First-principles data

At the PET-OMat-S (machine-learned potential) level, Ti4AlGeN2 in P-6m2 shows a formation energy of -1.22 eV atom⁻¹.

According to r2SCAN, Pd substituting for Cu (site 2 of 5) in SrZrCu10 in Pmmm (1 in 20) has an a-axis lattice constant of 4.024 Å, a unit-cell edge length b of 4.999 Å, a unit cell dimension c of 8.802 Å, an average of the 8 shortest interatomic distances from the doping site of 2.645 Å and a relative change in volume per atom of 0.861 %.

At the HISS level, the (110) face of tantalum monoxide (TaO) in Pm-3m (6.9 Å thick film) shows an E_vac − E_F of 3.21 eV.

According to HSEsol, As substituting for Sb (site 1 of 3) in BiSb3S6 in P21/m (8.33% As) has a calculated maximum bandgap in the neighbourhood of the Fermi energy of 1.313 eV and a calculated HOMO-LUMO energy gap ΔE_HL of 1.313 eV.